Task: estimate the r2SCAN+rVV10 result for the reaction As(CH3)3(g) → As(CH3)2* + CH3* (dissociative adsorption; As(CH3)2 goes to the P atom and CH3 to the Ga atom) at two bonded surface atoms (bare Ga and bare P) on bare GaP (110) surface (simulation cell of area 1.25 nm²).
Answer: TS bond length of the new As-P bond 2.92 angstrom, TS bond length of the new C-Ga bond 2.09 angstrom and TS bond length of the scissile As-C bond 2.74 angstrom